a free-standing (110) film of 6 cation layers cut from tetragonal (P42/nmc) Hf0.5Zr0.5O2, indexed on a 3.6 × 3.6 × 5.2 Å cell, Hf and Zr in alternate planes, with 2 H2O taken up on each face per 26 Å² cell; HSE06 on r2SCAN+rVV10 geometries (remark: not checked against measurements; it may have no barrier to the lower form; sensitive to the arrangement of H; only metastable; the k-mesh can miss a band edge); two-surface average ionization energy (IE): 6.67 eV; χ (mean of both faces): 0.74 eV; theoretical bandgap (counting any surface states): 5.93 eV
Pca2_1 HfO2 (010) slab in vacuum (6 cation layers), polar along c, both faces bare; r2SCAN+rVV10 (remark: not checked against measurements; the k-mesh can miss a band edge); two-surface average ionization energy (IE): 7.44 eV; χ (mean of both faces): 3.11 eV; theoretical bandgap (counting any surface states): 4.32 eV
substrate-free ZrO2 film 6 cation layers thick, cut parallel to the (001) plane of the monoclinic P21/c crystal, clean film held at -3% biaxial lattice strain; r2SCAN+rVV10 (remark: not checked against measurements; the k-mesh can miss a band edge); two-surface average ionization energy (IE): 7.66 eV; χ (mean of both faces): 3.54 eV; theoretical bandgap (counting any surface states): 4.12 eV